r2SCAN+rVV10 run on monoclinic Al₂O₃ (100) grown on cubic MgAl₂O₄ (100) finished: work of separation = 1.20 J/m2, smallest cross-interface atomic separation = 1.84 Å
r2SCAN+rVV10 run on LiGaO₂ (010)–Sn (100) interface (remark: this method failed a lab check: a work of adhesion's change between two substrates) finished: work of separation = 0.89 J/m2, W_adh (upper limit 2 × metal surface energy) = 0.89 J/m2, contact angle θ = 60 deg
r2SCAN+rVV10 run on rutile IrO₂ (110) grown on cubic SrO (100) (remark: this method failed a lab check: work of separation) finished: work of separation = 1.25 J/m2
r2SCAN+rVV10 run on B-terminated YB₂ (0001)–Y (0001) interface finished: work of separation = 5.13 J/m2, W_adh (upper limit 2 × metal surface energy) = 2.42 J/m2, contact angle θ = 0 deg, interfacial spacing d = 1.80 Å